We ran r2SCAN meta-GGA on magnesium chromate(VI) (MgCrO4) in #63 and found that its bulk over shear modulus is 1.50, its longitudinal sound speed is 6.50 km/s, its transverse sound speed is 3.86 km/s, its mean sound speed is 4.28 km/s, its Debye temperature is 555 K and its minimum lattice thermal conductivity is 1.5 W/(m K).

When Zn7AgSr2 in #115 is calculated with r2SCAN meta-GGA (remark: metallic, and in good metals electrons carry most of the heat), the bulk over shear modulus is 3.50, the longitudinal sound speed is 3.58 km/s, the transverse sound speed is 1.63 km/s, the mean sound speed is 1.84 km/s, the Debye temperature is 200 K and the minimum lattice thermal conductivity is 0.51 W/(m K).

We ran r2SCAN meta-GGA on AgNi9V2 in #123 (remark: metallic, and in good metals electrons carry most of the heat) and found that its bulk over shear modulus is 2.19, its longitudinal sound speed is 6.19 km/s, its transverse sound speed is 3.30 km/s, its mean sound speed is 3.69 km/s, its Debye temperature is 490 K and its minimum lattice thermal conductivity is 1.4 W/(m K).

When Sn2AgCoSc2 in #156 is calculated with r2SCAN meta-GGA (remark: metallic, and in good metals electrons carry most of the heat), the bulk over shear modulus is 1.87, the longitudinal sound speed is 4.54 km/s, the transverse sound speed is 2.54 km/s, the mean sound speed is 2.82 km/s, the Debye temperature is 309 K and the minimum lattice thermal conductivity is 0.72 W/(m K).

When GaAu4Sc5 in #123 is calculated with r2SCAN meta-GGA (remark: metallic, and in good metals electrons carry most of the heat), the bulk over shear modulus is 2.75, the longitudinal sound speed is 4.16 km/s, the transverse sound speed is 2.06 km/s, the mean sound speed is 2.31 km/s, the Debye temperature is 257 K and the minimum lattice thermal conductivity is 0.64 W/(m K).

When ordered GeTe0.5Se0.5 in #160 is calculated with r2SCAN+rVV10, the bulk over shear modulus is 1.98, the longitudinal sound speed is 3.07 km/s, the transverse sound speed is 1.69 km/s, the mean sound speed is 1.88 km/s, the Debye temperature is 187 K and the minimum lattice thermal conductivity is 0.40 W/(m K).

When Heusler SnMnNi2 is calculated with r2SCAN meta-GGA (remark: metallic, and in good metals electrons carry most of the heat), the bulk over shear modulus is 3.30, the longitudinal sound speed is 4.93 km/s, the transverse sound speed is 2.29 km/s, the mean sound speed is 2.58 km/s, the Debye temperature is 321 K and the minimum lattice thermal conductivity is 0.93 W/(m K).

When Pr4N2Se3 in #15 is calculated with r2SCAN meta-GGA, the bulk over shear modulus is 2.04, the longitudinal sound speed is 4.29 km/s, the transverse sound speed is 2.34 km/s, the mean sound speed is 2.61 km/s, the Debye temperature is 266 K and the minimum lattice thermal conductivity is 0.59 W/(m K).

We ran r2SCAN meta-GGA on Zr4Cr in I4/m (remark: metallic, and in good metals electrons carry most of the heat) and found that its bulk over shear modulus is 3.44, its longitudinal sound speed is 4.31 km/s, its transverse sound speed is 1.97 km/s, its mean sound speed is 2.22 km/s, its Debye temperature is 237 K and its minimum lattice thermal conductivity is 0.59 W/(m K).

We ran r2SCAN meta-GGA on Mo3Cr3B4 in Amm2 (remark: metallic, and in good metals electrons carry most of the heat) and found that its bulk over shear modulus is 1.37, its longitudinal sound speed is 7.94 km/s, its transverse sound speed is 4.83 km/s, its mean sound speed is 5.34 km/s, its Debye temperature is 732 K and its minimum lattice thermal conductivity is 2.1 W/(m K).

When AlPd5Ti6 in #71 is calculated with r2SCAN meta-GGA (remark: metallic, and in good metals electrons carry most of the heat), the bulk over shear modulus is 2.99, the longitudinal sound speed is 5.44 km/s, the transverse sound speed is 2.61 km/s, the mean sound speed is 2.94 km/s, the Debye temperature is 351 K and the minimum lattice thermal conductivity is 0.95 W/(m K).

When Ni3SrSi2 in #194 is calculated with r2SCAN meta-GGA (remark: metallic, and in good metals electrons carry most of the heat), the bulk over shear modulus is 2.26, the longitudinal sound speed is 5.58 km/s, the transverse sound speed is 2.94 km/s, the mean sound speed is 3.29 km/s, the Debye temperature is 391 K and the minimum lattice thermal conductivity is 1.0 W/(m K).